Simulation summary

SrN [C2/m] was studied in r²SCAN, where its mean shortest distance from N to any other atom equals 1.883 Å.
Within GGA-PBEsol, Cd1 S2 Se2 Zn3 [Cm] (remark: doubtful) is found to have a static k value of 9.7.